Computed values

According to r²SCAN, an O atom (bonded to 2 In and 1 Zn; 3.86 Å from the defect) at an O vacancy holding one H (charge -1; as H on metal; the missing O was bonded to 2 Ga and 1 Zn; nearest metals Zn at 1.6 Å, Ga at 1.8 Å, Ga at 1.9 Å, Zn at 3.2 Å and In at 3.3 Å) in InGaZnO4 with an amorphous structure (remark: such values missed their lab check; a learned potential made the glass; it may ionize in a larger cell; metals trap two of the electrons, and in HSE06 such forms are almost never as stable as charge +1) has a C_Q(¹⁷O) of 3.99 MHz and a η (EFG) of 0.45.